Computed values

monolayer CuGaP₂S₆ in the CuInP₂S₆ structure, antipolar form, alternate rows of cells reversed, at the polar phase's lattice by LDA (remark: not checked against measurements) -> energy relative to the polar phase -41.1 meV per 10-atom cell